Compound  Symmetry  System  Theory  Remark  Density of electronic states g(E) within roughly 0.2 eV on either side of the Fermi level [states/eV per atom]
trigonal Mg7In2  P-31m  (11-20) slab, 11.0 Å thick film  DFT-PBEsol  doubtful  0.457
tetragonal Hf2CoN2  I4/mmm  -  r2SCAN+SOC  -  0.344